Calculated properties

[r2SCAN meta-GGA] Eu3WO6Cl3 [P63/m]: net magnetic moment μ = 0.0 Bohr magnetons per atom
[r2SCAN+U+rVV10] RbMnVCl6 [C2]: net magnetic moment μ = 0.8 Bohr magnetons per atom
[r2SCAN meta-GGA] Mn3Au11 [C2/m]: net magnetic moment μ = 0.0 Bohr magnetons per atom
[r2SCAN+U+rVV10] NaCdMnCl5 [C2/c]: net magnetic moment μ = 0.0 Bohr magnetons per atom
[r2SCAN meta-GGA] Ti5MnCo4 [P4/mmm]: net magnetic moment μ = 0.3 Bohr magnetons per atom
[r2SCAN meta-GGA] FeNiPt2 [Pmmm]: net magnetic moment μ = 1.2 Bohr magnetons per atom
[r2SCAN meta-GGA] NaYbF4 [P1]: net magnetic moment μ = 0.2 Bohr magnetons per atom
[r2SCAN meta-GGA] ScZrGaAl [P2/m]: net magnetic moment μ = 0.0 Bohr magnetons per atom
[r2SCAN+U] Cu2MnO4 [I41/amd]: net magnetic moment μ = 0.0 Bohr magnetons per atom
[r2SCAN meta-GGA] Co4Pd2Pt [Cmmm]: net magnetic moment μ = 1.2 Bohr magnetons per atom
[r2SCAN+U] Mn3Cr3Nb2O16 [P1]: net magnetic moment μ = 0.7 Bohr magnetons per atom
[r2SCAN+U] CoFeF4 [P21/c]: net magnetic moment μ = 0.0 Bohr magnetons per atom
[r2SCAN meta-GGA] Cu2(CH4N2S)(CN)2 [P21]: net magnetic moment μ = 0.0 Bohr magnetons per atom
[r2SCAN+rVV10] USCl9 [P212121]: net magnetic moment μ = 0.0 Bohr magnetons per atom
[r2SCAN+rVV10] Y3FeTe [P21/m]: net magnetic moment μ = 0.0 Bohr magnetons per atom
[r2SCAN meta-GGA] Yb2SiO4(CO3) [P-1]: net magnetic moment μ = 0.0 Bohr magnetons per atom
[r2SCAN meta-GGA] Sc2Ni7 [P63/mmc]: net magnetic moment μ = 0.2 Bohr magnetons per atom
[r2SCAN+U] Na2PbNpBr8 [P2/m]: net magnetic moment μ = 0.2 Bohr magnetons per atom
[r2SCAN meta-GGA] ZrPdAs [P-62m]: net magnetic moment μ = 0.1 Bohr magnetons per atom
[r2SCAN+U] MnSO3 [P21/c]: net magnetic moment μ = 0.0 Bohr magnetons per atom
[r2SCAN meta-GGA] NaCuZr2F11 [P-1]: net magnetic moment μ = 0.1 Bohr magnetons per atom
[r2SCAN+U] BaGaUO5 [C2/c]: net magnetic moment μ = 0.0 Bohr magnetons per atom
[r2SCAN+U+rVV10] CsMgMn2I8 [R-3]: net magnetic moment μ = 0.8 Bohr magnetons per atom
[r2SCAN meta-GGA] ordered Hf0.75Ti0.25Cr2 [P3m1]: net magnetic moment μ = 0.0 Bohr magnetons per atom